DFT results

CH3CH(CH2)CH3 ligand loss, Al(CH3CH(CH2)CH3)Cl2* → AlCl2* + CH3CH(CH2)CH3*, on the Al/Ni-terminated (110) face of NiAl was studied in rev-vdW-DF2 (remark: this method puts whole depositions too far uphill), where its surface reaction energy ΔE, each adsorbate in its own cell equals 0.55 eV.
Within transition-state theory on rev-vdW-DF2//r2SCAN+rVV10, the reaction Ru(PhEt)(Et-chd) → Ru(PhEt)* + Et-chd (Ru(PhEt)(Et-chd) = (1-ethyl-1,4-cyclohexadiene)(ethylbenzene)ruthenium) at a full inhibitor layer of (dimethylamino)trimethylsilane (bound by SiMe3(NMe2) + H* → SiC3H9* + C2H7N; 0.7 per nm²) on methylated amorphous SiO2 (a model of SiOCH), with 2.8 Si-CH3 and 1.4 OH per nm² (1.45 nm² cell, gas at 10 Pa) (remark: not checked against measurements; crowded by its periodic images; no saddle was found; one patch of a glass that a learned potential made; the products lie above the transition state; the slab may have a lower form; with estimated vibrations) is found to have a log10 of the net rate per site in s⁻¹ at 150 °C, ignoring competing reactions of -39.0, a log10 of the net rate per site in s⁻¹ at 250 °C, ignoring competing reactions of -31.5 and a log10 of the net rate per site in s⁻¹ at 350 °C, ignoring competing reactions of -26.4.